According to DFT-r2SCAN, Ge<sub>3</sub>Sr<sub>5</sub> (#140) has a net moment of 0.0 μB/atom. At the r2SCAN+rVV10 level, the (010) C<sub>4</sub>F<sub>12</sub>S<sub>2</sub> surface (#14) shows a surface energy of 0.1 J/m2. At the r2SCAN+U level, SrMn2F6 (P-31m) shows a volume of 15 Å³/atom. According to r2SCAN+rVV10, ZnGeTeO6 (P312) has an energy of formation of -1.5 eV/atom.